MoIr₅ (No. 65) was studied in MACE-MPA-0 (machine-learned potential), where its formation enthalpy equals -0.19 eV atom⁻¹.
MgTi₂Mo (No. 123) was studied in PET-OMat-S (machine-learned potential), where its B0 equals 85 GPa.
Within PBEsol, Pb2GeSSe2 (I4mm) (on the lattice of Pb2SnSSe2) is found to have a calculated bandgap energy of 0.57 eV.
Within SevenNet-l3i5 (machine-learned potential), TiPtCu₂ (No. 123) (in the unit cell of HfPtCu₂) is found to have a lowest optical phonon frequency at Γ (imaginary shown as negative) of -74.68 cm⁻¹.
Within HSE06, LaIr2 (Fd-3m) (remark: without LO-TO splitting) is found to have an ω_max(Γ) of 191 cm⁻¹.
B2 TiCo (Pm-3m) was studied in MVS, where its calculated bandgap energy equals 0.00 eV. In the lab, it shows a band gap of 0 eV (a metal, no gap).
AgAlS₂ (No. 166) was studied in DD-RSH-CAM, where its calculated direct gap Eg,dir equals 3.292 eV. As measured, AgAlS2 (chalcopyrite, I-42d) has a band gap of 3.13 eV.
Within CAM-B3LYP, Pb₂LaTaO₆ (No. 148) is found to have an elastic stiffness c33 of 150.7 GPa, an elastic stiffness c44 of 53.08 GPa, a Hill-averaged Poisson ratio of 0.313, a longitudinal acoustic velocity (polycrystalline average) of 4.080 km/s, a shear sound speed (polycrystalline) of 2.128 km/s and a Debye temperature (elastic) of 282.6 K.
PtZn₂Al (No. 59) was studied in PET-OMAD-S (machine-learned potential), where its B0 equals 132 GPa.
Within PBEsol+DMFT, Ti₂AgPdGa₂ (No. 187) (P = 12 GPa) is found to have a calculated bandgap energy of 0.00 eV.
Within RPA@r²SCAN, SrCa₂MgO₄ (No. 65) (remark: doubtful: the cell and its end members may not have kept one structure) is found to have a ΔH_mix relative to Ca₃MgO₄ (Cmmm) and Sr₃MgO₄ (Cmmm) of -4.500 meV/atom.
Within PET-OMat-S (machine-learned potential), CdHgZn₂Te₄ (No. 82) is found to have a lowest optical phonon frequency at Γ (imaginary shown as negative) of 33.80 cm⁻¹, an average κL at 300 K of 2.077 W/m-K, an in-plane (⊥ c) lattice thermal conductivity at 300 K of 2.192 W/m-K, a lattice thermal conductivity parallel to c (300 K) of 1.847 W/m-K and an isotropic average of the lattice thermal conductivity tensor at 300 K in the absence of isotopic disorder of 2.095 W/m-K.